substrate-free ZrO2 film with a thickness of 6 cation layers, cut parallel to the (100) plane of the polar Pca21 crystal, polar axis c, 1×2 cell, bare, doped with 2 N for O and 1 O vacancy per 51 Å² cell, dopants in the middle layers; r2SCAN+rVV10 (remark: not checked against measurements; the doped film is only metastable; the k-mesh can miss a band edge); ionisation energy on the higher-vacuum-level side 7.20 eV; depth of the valence band maximum below the lower of the two surface vacuum levels 7.03 eV; depth of the conduction band minimum below the higher of the two surface vacuum levels 3.79 eV; electron affinity (E_vac − EC), lower-E_vac surface 3.63 eV; theoretical E_gap (counting any surface states) 3.41 eV